DFT results

Crystal; Symmetry; Case; Method; Surface energy [J/m2]
CaZrNi2As2(11-20) slab; #194; no spin; r2SCAN+rVV10; 1.50